Computed values

compound  case  functional  remark  result
gaseous POF3⁻  doublet, anion of: phosphoryl fluoride  ωB97X-D3(BJ)  -  minimum stockholder (Hirshfeld) spin population at an individual F atom 0.03; maximum Hirshfeld spin population ρ_s(F) 0.15
4H-SiC (000-1) surface with the remaining sites H-covered  reaction BH3(g) → BH2* + H* (dissociative adsorption) at two neighbouring top atoms (bare C and bare C), cell cross-section 0.98 nm² parallel to the surface  rev-vdW-DF2//r2SCAN+rVV10  not checked against measurements  adsorption energy prior to reaction, negative for binding -1.61 eV; E(product) − E(separated reactants) -4.66 eV